hafnium titanate (HfTiO$_{4}$) in #6, in the HfZrO$_{4}$ lattice by TASK (remark: doubtful) => hole mass (harmonic mean over directions) 1.331 m_e
RbKZnTe in #216 by AM05+U => bulk modulus 13 GPa
Mo$_{3}$Pt$_{2}$Cu$_{3}$ in #155 by MACE-MPA-0 (machine-learned potential) (remark: without LO-TO splitting) => highest zone-center phonon frequency 274 cm-1
CH8N4O4Te in P-1, -1% biaxial strain in the (100) plane by rVV10 (remark: doubtful: the cell isn't fully relaxed) => hole mass (harmonic mean over directions) 2.761 m_e, energy relative to the unstrained cell 0.108 meV/atom, mean in-plane stress, positive in tension -0.191 GPa